First-principles data

ZnYInGeN4 (C2, #5) by HSE06 → calculated band-gap energy 2.42 eV
α-cristobalite silica by r²SCAN → calculated band-gap energy 6.33 eV; vs measured: SiO2 (phase not stated): band gap 9.0 eV (300 K)